First-principles data

crystal & space group & case & method & theoretical band gap E$_{g}$ [eV] \\
\hline
monoclinic Ga$_{3}$InCu & P2$_{1}$/m & - & HSE & 0.00 \\
monoclinic BiNi$_{2}$Hf$_{2}$Sb & C2/m & - & r²SCAN & 0.00 \\
monoclinic Mn$_{2}$Ti$_{7}$ & C2/m & - & LDA & 0.00 \\
tetragonal AlAgMg$_{6}$ & I4/mmm & (100)-oriented surface, 11.2 Å film & r²SCAN & 0.00 \\
orthorhombic silicon diarsenide & - & sheet, 1 layer & evGW0@r2SCAN & 2.73 \\
Y2PtAs2 & - & (11-20) film, about 8 Å thick (on the ordered crystal's own axes) & HISS & 0.52 \\
Ga$_{6}$AlInAs$_{6}$Sb$_{2}$ & Pm, monoclinic & - & HSE & 0.57 \\
orthorhombic In$_{4}$Au$_{3}$Sb$_{2}$ & Immm & (100)-oriented surface, 9.3 Å film & HSE & 0.00 \\
cubic PdHf$_{6}$Sb & Pm-3 & - & HISS & 0.00 \\
monoclinic SnMgAt$_{4}$ & C2/m & - & HSE06+D3 & 2.06 \\
TaNbMo2 & P4/mmm & (110) surface, 9.0 Å film & HSEsol+SOC & 0.00 \\
orthorhombic Na$_{2}$KP & Pmmn & - & GW (G0W0 from r2SCAN) & 0.98 \\